With PBEsol, we obtain for a N_{O} center in rhombohedral LN (R3c) (1 in 24) a net spin moment of the cell of 1 μB and a largest spin moment on one atom of 0.563 μB.

With PBE, we obtain for Fe substituting for Al (site 2 of 3) in Al3InGa2N6 (P1) (1 in 9) a net spin moment of the cell of 5 μB and a largest spin moment on one atom of 3.444 μB.

Calculations on a Cu_{i}^{0} center in trigonal HfSSe (P3m1) (27-atom cell) with PBE+D3(BJ) (remark: doubtful) yield a net spin moment of the cell of 0.228 μB and a largest spin moment on one atom of 0.016 μB.

With r²SCAN, we obtain for a neutral O vacancy in CoCO3 (R-3c) (40-atom cell) a net spin moment of the cell of 0.000 μB and a largest spin moment on one atom of 2.592 μB.

Calculations on a N_{O} center (next to 1 Al and 2 Nb) in orthorhombic aluminium niobate (Pbcn) (1 in 32) with PBEsol yield a net spin moment of the cell of 1 μB and a largest spin moment on one atom of 0.547 μB.

Calculations on a Ga_{Si} center (site 1 of 2) in α-trisilicon tetranitride (1 in 12) with rSCAN (remark: doubtful: the moment doesn't fit the electron count, so bands are partly filled on this k-mesh) yield a net spin moment of the cell of 0.500 μB and a largest spin moment on one atom of 0.119 μB.

With r²SCAN+rVV10, we obtain for a Sb_{S}^{0} center (site 1 of 4) in monoclinic KSbP2S7 (C2) (33-atom cell) a net spin moment of the cell of 1 μB and a largest spin moment on one atom of 0.330 μB.

Calculations on a V_{Li}^{0} center (2-fold site) in α-trilithium nitride (under +1% of biaxial strain in the (0001) plane, 32-atom cell) with LDA yield a net spin moment of the cell of 0.934 μB and a largest spin moment on one atom of 0.138 μB.